Simulation summary

## Pb2GeHgTe4 (Cmmm, No. 65)
DFT (r2SCAN) results
formation energy: -0.21 eV/atom

## RuNb7 (Im-3m, No. 229)
r2SCAN+SOC results
N(E) within ~0.2 eV of EF: 1.087 states/eV per atom